We ran r2SCAN meta-GGA on an In atom (bonded to 5 O; to 6 O without the defect; 2.38 Å from the defect) at an O vacancy (charge +2; the missing O was bonded to 2 In and 2 Zn; nearest metals Zn at 2.1 Å, In at 2.4 Å, Zn at 2.5 Å, In at 2.7 Å and In at 3.2 Å) in amorphous In-Zn-O with In:Zn = 2:1 (remark: not checked against measurements; a learned potential made the glass; without the cell's charged background, about 0.2 eV higher per unit of positive charge; with the core hole its sign may differ) and found that its In 1s binding energy shift in the initial-state approximation, relative to the In mean in the pristine film is 0.29 eV and its ΔEB(In 1s, initial state) with respect to the same site in the defect-free cell is 0.59 eV.
When the silicon-zinc pair (Si_In–Zn_In) in bixbyite diindium trioxide (charge +1, spin 1/2, on the In site with 6 O at a mean 2.19 Å and the In site with 6 O at a mean 2.19 Å, about C1 symmetry, nucleus: In with 6 O at 2.14 to 2.41 Å, 2.19 Å from the atom with the most spin) is calculated with HSE06 hybrid DFT (remark: a lower, rearranged state exists), the quadrupolar coupling constant CQ of ¹¹⁵In is 207 MHz, the EFG asymmetry parameter η is 0.68, the net spin within the atom's Voronoi cell is -0.003 electrons, the integrated s spin density inside the atomic PAW sphere is -0.003 electrons, the net p-electron spin within the atom's projector augmented-wave sphere is -0.003 electrons and the d-orbital spin population in the atom's PAW sphere is 0.002 electrons.
We ran B3LYP-D4/C-PCM on the second intermediate in the aqueous cleavage of the In-P bond of In(OH)2(H2O)-PH2 (a cluster model of InP) by HF (4 further explicit waters, etchant at 1 mol/L, a path on which the metal first binds the new group; at this point: with the bond whole and a new group other than water on the metal) and found that its internuclear distance of the scissile In–P bond to the leaving group is 2.771 angstrom, its new In–F bond length is 2.122 angstrom and its angle of the new bond relative to the bond to the leaving group is 178 °.
When Re on Ta's site next to a vacancy of Ta in Ta (Im-3m) (in the lowest form on its migration path) is calculated with r2SCAN meta-GGA (remark: the same calculation in PBEsol missed its lab check), the algebraically smallest eigenvalue of Pij, the elastic dipole tensor (positive if the crystal expands) is -15.9 eV, the P2, elastic dipole tensor eigenvalue with P1 ≤ P2 ≤ P3 (positive for expansion) is -14.9 eV and the largest principal value of the elastic dipole tensor (positive for lattice expansion) is -14.9 eV.
When cleavage on the (11-20) plane of Sc (P63/mmc) (cut between atomic planes 1.67 Å apart) is calculated with PBEsol on rescaled r²SCAN geometries (remark: not checked against measurements), the ideal work of separation to form two surfaces relaxed with (1×1) periodicity is 2.76 J/m², the ideal work of separation W_sep to create two unrelaxed surfaces is 2.85 J/m² and the maximum traction under rigid separation (estimated at the r2SCAN peak-traction opening) is 12.4 GPa.
We ran ωB97M-V//ωB97X-D3(BJ) on the gas-phase DEA pathway from Sb(NCO)3 to the fragment anion NCO⁻ and its neutral counterpart Sb(NCO)2 (remark: not checked against measurements) and found that its thermodynamic threshold energy at 0 K is -0.13 eV.
We ran r²SCAN+rVV10//rev-vdW-DF2 on adsorbed AlCl3 → adsorbed AlCl2 + adsorbed Cl on Al/Sc-terminated Al3Sc(111) bearing 2.5 Me-amd ligands per nm² (2.03 nm² cell, Me-amd: N,N'-dimethylacetamidinate) (remark: the same calculation in rev-vdW-DF2 missed its lab check on clean surfaces' barriers; the layer rearranges into a higher form than its reference, and a lower one may exist; the saddle has no imaginary mode on a rigid slab) and found that its forward activation barrier from the adsorbed reactant is 0.65 eV.
When the transition state for diffusion of O into the Ru(10-10) surface (the most weakly bound atom of an adsorbed layer of 14.4 O atoms/nm² (10 per cell), with the others left on the surface, between its most stable site on the surface and that up to 2.15 Å deep) is calculated with rev-vdW-DF2, the greatest distance moved by a host atom under the combined influence of the cell's O atoms is 1.26 angstrom and the substrate deformation energy per supercell caused by all its O atoms is 4.79 eV.
When the calcium-beryllium pair (Ca_Ga–Be_i) in gallium mononitride (GaN) (charge +1, atom: N with 1 Be at 1.59 Å, 3 Ga at 1.98 Å and 1 Ca at 2.29 Å, 1.6 Å from the defect) is calculated with r²SCAN ΔSCF (remark: such values missed their lab check), the change in nitrogen 1s binding energy from its perfect-crystal value is 0.46 eV, the initial-state contribution to the N 1s core-level shift relative to the perfect crystal is 0.27 eV and the final-state contribution to the N 1s core-level shift relative to the perfect crystal is 0.19 eV.
We ran r2SCAN meta-GGA on a Ga atom (bonded to 5 O; 3.46 Å from the defect) at an O vacancy holding one H (charge +1; as H on metal; the missing O was bonded to 3 In and 1 Ga; nearest metals In at 2.1 Å, In at 2.3 Å, In at 2.3 Å, Ga at 2.4 Å and Ga at 3.7 Å) in amorphous In-Ga-Zn oxide (In:Ga:Zn = 3:2:1) (remark: not checked against measurements; a learned potential made the glass; without the cell's charged background, about 0.2 eV higher per unit of positive charge; with the core hole its sign may differ) and found that its Ga 1s binding energy shift in the initial-state approximation, relative to the Ga mean in the pristine film is 0.12 eV and its ΔEB(Ga 1s, initial state) with respect to the same site in the defect-free cell is 0.07 eV.
When an O atom (in HORu; bonded to H and Ru; accepting an H bond from O) of the adsorbed product of the step O-Ru(EtCp)* + H2O + H2O → O-Ru(OH)* + EtCpH + H2O (earlier: Ru(EtCp)(dmpd) binds at O-H and loses dmpd as Hdmpd; dmpd = 2,4-dimethylpentadienyl) on (101) surface of α-cristobalite SiO2 with a single-silanol density of 4.9 nm⁻² (coverage 0.61 × 10¹⁴ cm⁻²) is calculated with r²SCAN ΔSCF on r²SCAN+rVV10 geometries (remark: not checked against measurements; the product may have lower forms), the O 1s binding energy shift relative to O bonded to 2 H in gas-phase H2O is -2.12 eV, the initial-state component of the O 1s binding energy shift with respect to O coordinated by 2 H atoms in gaseous H2O is 0.74 eV and the O 1s final-state shift (screening part only) vs. O bonded to 2 H in H2O(g) is -2.86 eV.
When iridium substituting for silicon in β-trisilicon tetranitride (P63/m) (charge state -1, S = 1, approximately Cs symmetry) is calculated with HSE06 hybrid DFT (remark: the ground state is unsure), the total iridium spin population is 1.21 electrons, the total nitrogen spin population is 0.66 electrons and the total silicon spin population is 0.13 electrons.
When the reaction Co(N2H4)* + N2H4(g) → Co(N2H4)2* at the added Co atom (originally bonded to 4 Cl) on (10-14) CoCl2 with one additional CoCl2 unit (surface area of 1.49 nm² per cell) is calculated with HSE06-D3(BJ)//r²SCAN+rVV10 (remark: not checked against measurements), the reaction energy ΔE for taking up the ligand is -1.48 eV.
We ran DFT (PBEsol) on a periodically ordered alloy containing 1 Mg_Mo per 16 Mo lattice sites in molybdenum (Mo) (Im-3m) (charge-neutral Mo15Mg cell with Pm-3m symmetry) and found that its mean lattice parameter ⟨a⟩ (host-cell basis) is 3.134 angstrom.
When the band of the rock of CH3 bonded to Al (mixed with the Zn-O stretch of O bonded to Al and three Zn; Al-C stretch of CH3 bonded to Al; the 4th highest in wavenumber of 4 such; one mode per cell) at the reacting site before the step AlMe2* → AlMe* + Me* (earlier: AlMe3 monomer dissociates at its bond to Me) on amorphous InGaZnO4 with no adsorbates (in-plane cell area of 1.2 nm²) is calculated with r²SCAN+rVV10 (remark: such values missed their lab check in r2SCAN+rVV10; one small patch, and a learned potential made the glass), the band position (harmonic approximation) is 585 cm⁻¹.
When gaseous GeHMe2 (name: hydridodimethylgermanium) is calculated with G0W0@ωB97X-D3(BJ)//ωB97X-D3(BJ) (remark: not checked against measurements), the binding energy of the occupied level numbered 1 from the HOMO, degenerate sets counted once is 7.9 eV, the binding energy of the occupied level numbered 2 from the HOMO, degenerate sets counted once is 10.8 eV, the binding energy of the occupied level numbered 3 from the HOMO, degenerate sets counted once is 11.0 eV, the binding energy of the occupied level numbered 4 from the HOMO, degenerate sets counted once is 11.2 eV, the binding energy of the occupied level numbered 5 from the HOMO, degenerate sets counted once is 11.5 eV and the binding energy of the occupied level numbered 6 from the HOMO, degenerate sets counted once is 14.1 eV.
We ran LAK on r²SCAN geometries on an O atom (bonded to 1 In and 2 Ga; 3.61 Å from the defect) at interstitial H (charge +1; as a hydroxyl; nearest metals Zn at 2.2 Å, Zn at 2.4 Å, In at 2.6 Å, Zn at 2.6 Å and Ga at 2.9 Å) in amorphous In-Ga-Zn oxide (In:Ga:Zn = 1:3:2) (remark: such values missed their lab check; a learned potential made the glass) and found that its C_Q(¹⁷O) is 5.30 MHz.
We ran DD-PBE0 on HSE06 geometries on the fluorine-yttrium pair (F_O–Y_Hf) in ferroelectric orthorhombic hafnium(IV) oxide (charge -1, spin 1/2, on the O site with 3 Hf at a mean 2.10 Å, about C1 symmetry, nucleus: Y with 7 O at 2.14 to 2.91 Å and 1 F at 2.36 Å, part of the defect, 3.88 Å from the atom with the most spin) (remark: this charge is never the stable one; the electron may be partly the host's own) and found that its net spin within the atom's Voronoi cell is 0.002 electrons.
When an O atom (bonded to 2 In and 1 Zn at 1.98 to 2.11 Å) in amorphous InGaZnO_x (In/Ga/Zn molar ratio 2/3/1) (sample 8, generated by quenching, no defect introduced) is calculated with HSE06 on r²SCAN geometries (remark: such values missed their lab check; a learned potential made the glass; the sign means little, as η is near 1), the C_Q(¹⁷O) is 5.34 MHz.
We ran DD-RSH-CAM on Rh on Pb's site in tetragonal PbTiO3 (P4mm) and found that its zero-phonon line energy E_ZPL for capture of a hole by the defect with charge -1 is 1.95 eV, its reorganisation energy λ for hole capture by a centre of charge -1 is 0.64 eV, its average phonon energy ⟨ħω⟩ for hole trapping at a defect of charge -1 is 57 meV, its lower bound to the Huang-Rhys S factor for hole capture at a centre in charge state -1 is 11.3, its classical barrier for nonradiative hole capture in charge state -1 is 0.67 eV and its Eem (radiative h⁺ capture, initial charge -1) is 1.31 eV.
We ran HSE06-D3(BJ)//r²SCAN+rVV10 on the reaction Ge(acac)3* + Hacac(g) → Ge(acac)4* + H* (on O) at a top Ge atom (originally bonded to 5 O) on bare rutile GeO2(110) (1.43 nm² cell) (remark: not checked against measurements; crowded by its periodic images; sensitive to the slab's thickness) and found that its reaction energy ΔE for taking up the ligand is -0.26 eV.
When the aqueous cleavage of the Ge-O bond of Ge(GeH3)3-OH (a cluster model of germanium) by acid hydrolysis with H3O⁺ (associative attack at 1 molar etchant, with 3 more water molecules included explicitly) is calculated with PBE0-D3(BJ)/SMD//B3LYP-D4 (remark: this method missed its lab check; the vibrations don't confirm a saddle), the G_rel of transition state 2 (H transfer and Ge–O bond rupture, 25 °C, zero at the isolated reactants) is 31.9 kJ/mol.
When the exchange reaction GeH4(g) + BCl3(g) → GeH3Cl(g) + BHCl2(g) is calculated with CCSD(T)//ωB97X-D3(BJ) (remark: not checked against measurements), the 298 K reaction enthalpy is 7.9 kJ/mol.
When an O atom (bonded to 2 In and 1 Ga; 3.04 Å from the defect) at an O vacancy (charge +2; the missing O was bonded to 3 In and 1 Ga; nearest metals In at 2.2 Å, In at 2.3 Å, In at 2.5 Å, Ga at 2.6 Å and Ga at 3.1 Å) in amorphous In-Ga-Zn oxide (In:Ga:Zn = 2:1:3) is calculated with HSE06 on r²SCAN geometries (remark: such values missed their lab check; a learned potential made the glass), the C_Q(¹⁷O) is 5.23 MHz.